At the r2SCAN ΔSCF on r2SCAN+rVV10 geometries level, a surface Ir atom (bonded to 9 Ir, and to N of the adsorbate; 0.1 Å above the adsorbate-free surface's top heavy atom) beside intact adsorbed MeNH2 on pristine iridium (111) substrate (surface coverage 0.98 nm⁻²) (remark: its lab check passed, but had no case like this) shows an Ir 4f7/2 binding energy (referenced to the Fermi level, calibrated to one measured line) of 60.73 eV, a XPS chemical shift of Ir 4f7/2 from the substrate component of -0.08 eV, an Ir 4f7/2 CLS in the initial-state approximation, relative to the substrate peak of -0.18 eV and a final-state component of the Ir 4f7/2 CLS (referenced to the substrate line) of 0.10 eV.